[PBE] MoSeS, two-dimensional crystal (remark: doubtful: the cell and its end members may not have kept one structure): alloy formation energy referenced to the corresponding MoSe₂ and MoS₂ sheets = -1.402 meV/atom
[PBE] Cu₃Zn₂ in Immm, (001) facet, 6.7 Å thick layer: N(E) within ~0.2 eV of EF = 0.283 states/eV per atom
[PBE] ordered Hf₀.₂₅Zr₀.₇₅N in Pm-3m: N(E) within ~0.4 eV of EF = 0.329 states/eV per atom, ΔE_mix vs. Fm-3m ZrN and Fm-3m HfN = 0.413 meV/atom
[LDA] ordered Ta₀.₅Nb₀.₅N in P31m, neutral niobium vacancy (V_{Nb}) (6-fold site), 36-atom supercell, elemental reference states (remark: doubtful: it includes the strain energy of another functional's geometry): formation energy = 4.81 eV
[LDA] TiAl in C2/m, (001) facet, 17.3 Å thick layer: N(E) within ~0.2 eV of EF = 0.835 states/eV per atom
[PBEsol] Ta in Im-3m, (110) facet, 4.6 Å thick layer: average distance from each atom to its closest neighbor = 2.695 Å, slab thickness between the outermost nuclei = 2.137 Å, minimum nearest-neighbour distance = 2.695 Å
[PET-OMat-S (machine-learned potential)] ordered In₀.₄Al₀.₆P₀.₄As₀.₆ in R3m (remark: without LO-TO splitting): top zone-centre optical mode = 431 cm⁻¹
[PW91] CsCl-type RuSi, (110) facet, 4.2 Å thick layer: N(E) within ~0.2 eV of EF = 0.752 states/eV per atom